Simulation summary

amorphous HfO₂ slab terminated by 6.7 F per nm², reaction F* + MoOCl4 → Cl* + MoOFCl3, 1.19 nm² surface unit cell
functional: optB88-vdW//r2SCAN+rVV10
remark: not checked against measurements; one patch of a glass that a learned potential made; the slab has a lower form
final-state energy with products adsorbed, relative to reactants at infinite separation: -1.30 eV
energy of the separated products relative to the separated reactants: 0.16 eV
byproduct desorption energy, E_des: 1.46 eV

clean Cu(111), (1,3-cyclohexadiene)(methylcyclopentadienyl)iridium adsorbed on a full inhibitor layer of aniline (bound by aniline → C6H6N* + ½ H2; 5.4 per nm²), 1.48 nm² slab cell, gas phase at 10 Pa
functional: transition-state theory on optB88-vdW//r2SCAN+rVV10
remark: not checked against measurements; with estimated vibrations
common logarithm of the fraction of sites occupied by the intact molecule at equilibrium at 250 °C, disregarding reactions: -9.0

amorphous MoO₃, OH coverage 4.1 nm⁻² (native MoOx model), reaction Ru(PhEt)(Et-chd) → C16H21Ru* + H* (by C-H scission; Ru(PhEt)(Et-chd) = (1-ethyl-1,4-cyclohexadiene)(ethylbenzene)ruthenium), 1.46 nm² slab cell, gas phase at 10 Pa
functional: transition-state theory on rev-vdW-DF2//r2SCAN+rVV10
remark: this method missed its lab check on sticking probabilities; a lower path may exist; an upper limit; from a constrained structure, not a true saddle; its electronic state is in doubt; one patch of a glass that a learned potential made; with estimated vibrations
base-10 logarithm of the unimolecular rate constant from the adsorbed state in s⁻¹ at 250 °C: -1.2

clean Ru(0001), dimethylbis(methylcyclopentadienyl)hafnium adsorbed on a full inhibitor layer of aniline (bound by aniline → C6H6N* + ½ H2; 1.9 per nm²), 1.57 nm² surface unit cell
functional: r2SCAN+rVV10
shortest distance from the molecule's H to the surface's Ru: 2.66 Å
precursor Hf height relative to the top of the undisturbed layer (highest heavy atom): 3.0 Å
adsorbate net charge from Bader analysis: -0.04 e

bare TiN(100), tricarbonyl(trimethylenemethane)ruthenium adsorbed on a full inhibitor layer of butanoic acid (bound by nPrCOOH → C4H7O2* + ½ H2; 5.6 per nm²), less one molecule per cell,, 1.78 nm² cell
functional: r2SCAN+rVV10
remark: its electronic state is in doubt
minimum interatomic distance between O of the adsorbed molecule and H of the inhibitor layer: 2.65 Å
precursor Ru height relative to the top of the undisturbed layer (highest heavy atom): 2.6 Å
adsorbate net charge from Bader analysis: -0.01 e

β-Si3N4(0001) with 6.0 Si-H and 6.0 NH per nm², reaction Si-H* + MoCl5 → Si-MoCl4* + HCl, 1.50 nm² cell, gas at 10 Pa
functional: transition-state theory on r2SCAN+rVV10
remark: this method missed its lab check on sticking probabilities; an approximate top, which may be no true saddle; includes a rearrangement of the surface; the adsorbed molecule has a nearly broken bond
base-10 logarithm of the per-site net rate in s⁻¹ at 150 °C, assuming no competing reactions: -7.3
base-10 logarithm of the per-site net rate in s⁻¹ at 250 °C, assuming no competing reactions: -6.0
base-10 logarithm of the per-site net rate in s⁻¹ at 350 °C, assuming no competing reactions: -5.1
base-10 logarithm of the per-site net rate in s⁻¹ at 450 °C, assuming no competing reactions: -4.4

clean Rh(111), tricarbonyl(trimethylenemethane)ruthenium adsorbed on a full inhibitor layer of (dimethylamino)trimethylsilane (bound by SiMe3(NMe2) → SiC5H14N* + ½ H2; 2.0 per nm²), 0.99 nm² surface unit cell
functional: rev-vdW-DF2//r2SCAN+rVV10
remark: not checked against measurements; its electronic state is in doubt; r2SCAN+rVV10's magnetism here may be an artefact
molecular ΔE_ads (negative for binding): -0.66 eV

bare CoSi2(111), ending in a Si-Co-Si trilayer, reaction MoF6 → MoF5* + F*, 1.10 nm² cell
functional: RPBE//r2SCAN+rVV10
remark: r2SCAN+rVV10 missed its lab check on barriers; a higher saddle may lie on the way; a lower path may exist; a structure isn't fully relaxed; includes a rearrangement of the surface; other bonds change too; the adsorbed molecule has a nearly broken bond; the saddle covers only part of the step; the saddle may be that of another motion
transition-state energy relative to the adsorbed state: 0.09 eV

non-crystalline SiO₂ with 4.1 surface OH groups per square nanometer, reaction O-H* + NiCp2 → O-Ni(C5H5)* + CpH (NiCp2 = bis(cyclopentadienyl)nickel), 1.45 nm² surface unit cell
functional: optB88-vdW//r2SCAN+rVV10
remark: not checked against measurements; one patch of a glass that a learned potential made; the reference surface relaxed to a lower form; the slab has a lower form
energy of the separated products relative to the separated reactants: 0.20 eV
annealed-surface reaction energy, separated reactants to separated products: -0.03 eV

clean W(110), reaction MoO2Cl2 → MoO2Cl2* (between the inhibitors) at a full inhibitor layer of ethanol (bound by EtOH → C2H5O* + ½ H2; 6.7 per nm²), less one molecule per cell,, 1.48 nm² slab cell, gas phase at 10 Pa
functional: transition-state theory on optB88-vdW//r2SCAN+rVV10
remark: not checked against measurements; from a constrained structure, not a true saddle; the adsorbed precursor is ionized, so this holds only at about one per cell; the inhibitors move aside, over an unknown barrier; the reference layer relaxed to a lower form; the top may be a constrained point on the way into the layer; with estimated vibrations
base-10 logarithm of the unimolecular rate constant from the adsorbed state in s⁻¹ at 400 °C: 8.5

amorphous Al2O3 with 7.2 OH per nm², reaction O-H* + RuO4 → O-RuO3(OH)*, 1.11 nm² cell
functional: HSE06-D3(BJ)//r2SCAN+rVV10
remark: r2SCAN+rVV10 missed its lab check on barriers; its electronic state is in doubt; one patch of a glass that a learned potential made; the slab has a lower form
TS energy relative to separated reactants: 0.92 eV

w-CoO(0001) with a bridging OH density of 5.7 × 10¹⁴ cm⁻² (Co native oxide model), reaction Ru(tmm)(CO)3 → Ru(tmm)(CO)2* + CO (Ru(tmm)(CO)3 = tricarbonyl(trimethylenemethane)ruthenium) at a full inhibitor layer of butanethiol (bound by BuSH + OH* → C4H9S* + H2O; 5.7 per nm²), 1.40 nm² slab cell, gas phase at 10 Pa
functional: transition-state theory on rev-vdW-DF2//r2SCAN+rVV10
remark: not checked against measurements; a structure isn't fully relaxed; from a constrained structure, not a true saddle; the final products' energy is unknown; this method nearly closes the oxide's gap; with estimated vibrations
base-10 logarithm of the per-site net rate in s⁻¹ at 150 °C, assuming no competing reactions: -87.0
base-10 logarithm of the per-site net rate in s⁻¹ at 250 °C, assuming no competing reactions: -70.5
base-10 logarithm of the per-site net rate in s⁻¹ at 350 °C, assuming no competing reactions: -59.2